Simulation summary

LAK ΔSCF on r²SCAN geometries gives an O atom (neighbours Zn at 1.90 Å (which has 4 O), Zn at 1.95 Å (4 O), Zn at 1.96 Å (4 O), In at 2.16 Å (6 O); 2.7 Å from the defect) at an O vacancy holding one H (charge -1; as H on metal; the missing O was bonded to 2 In, 1 Ga and 1 Zn; nearest metals In at 1.8 Å, In at 2.2 Å, Ga at 2.4 Å, Zn at 2.8 Å and Zn at 3.4 Å) in amorphous In-Ga-Zn-O (In:Ga:Zn = 2:1:3) (remark: not checked against measurements; a learned potential made the glass; it may ionize in a larger cell; metals trap two of the electrons, and in HSE06 such forms are almost never as stable as charge +1; includes a lasting rearrangement of the glass; without the cell's charged background, about 0.2 eV higher per unit of positive charge) an O 1s binding energy relative to the average for oxygen in the defect-free film of 0.10 eV.